First-principles data

We ran PBE0-D3(BJ)//ωB97X-D3(BJ) on the gas-phase reaction CH3CH2SH + Si(O)(OSiH3)3 → CH2CH2SH + Si(OH)(OSiH3)3 (second reactant: a molecular model of a non-bridging oxygen, which is an Si-O radical; surface modeled: silica) (remark: not checked against measurements) and found that its H(TS) − H(separated reactants) at 298 K on the doublet (S = 1/2) surface is -29.2 kJ/mol.